Simulation summary

Within PET-OMAD-S+D3(BJ) (machine-learned potential), NaN3 (R-3m) (started as R3m) is found to have a relative total energy (R-3m phase taken as zero) of 0.00 meV/atom.
Within LDA, SiP (P63mc) (remark: doubtful: it includes the strain energy of another functional's geometry) is found to have a relative total energy (R-3m phase taken as zero) of 115.4 meV/atom.
Within MS2, Ba2STe (R3m) is found to have a relative total energy (R-3m phase taken as zero) of 55.16 meV/atom.
Within PET-OMat-S (machine-learned potential), CaMgS2 (Cmcm) is found to have a relative total energy (R-3m phase taken as zero) of 55.96 meV/atom.